DFT results

MgAg<sub>2</sub>SiTe<sub>4</sub> [I-42m, tetragonal], silicon-on-magnesium antisite / HSE06 hybrid DFT / transition level above valence band (+2/+1): 0.23 eV / transition level below conduction band (+2/+1): 1.19 eV / transition level above valence band (+1/0): 0.38 eV / transition level below conduction band (+1/0): 1.04 eV / transition level above valence band (0/-1): 1.34 eV / transition level below conduction band (0/-1): 0.08 eV